compound, space group, system, theory, remark, result
ZrSn, P4/mmm, -, GGA-PBEsol, doubtful, average vF 4.900 10⁵ m/s
orthorhombic YZn3Ni2, Cmmm, -, PBEsol+SOC, -, average DOS within approximately ±0.2 eV of the Fermi level 0.578 states/eV per atom
L21 MnPd2In, -, under 10 GPa pressure, DFT-LDA, -, lowest ω_opt(Γ) (< 0 if imaginary) 144.9 cm^-1
YGaH6, R-3m, "+2% biaxial strain in the (0001) plane, other dimensions held", r²SCAN, -, lowest ω_opt(Γ) (< 0 if imaginary) -574.7 cm^-1
rhombohedral ordered Mg0.5Cd0.5S, R3m, -, r²SCAN, -, ΔEf -1.24 eV per atom
CrFeB2, Amm2, -, HSE, -, average DOS within approximately ±0.2 eV of the Fermi level 0.236 states/eV per atom; spin polarisation in the vicinity of the Fermi level 3.72 %; largest single-site spin moment (m_max) 2.416 Bohr magnetons
tetragonal Mn4Fe2AlPb, I4/mmm, -, r²SCAN, -, average DOS within approximately ±0.4 eV of the Fermi level 0.701 states/eV per atom; spin polarisation in the vicinity of the Fermi level -42.10 %; largest single-site spin moment (m_max) 3.697 Bohr magnetons
trigonal Sn2NiF6, P-3, -, BEEF-vdW, -, Voigt–Reuss–Hill shear modulus 14.53 GPa; Young's modulus (Voigt–Reuss–Hill average) 35.87 GPa; C11 70.02 GPa; C12 23.00 GPa; C13 6.52 GPa; C33 24.14 GPa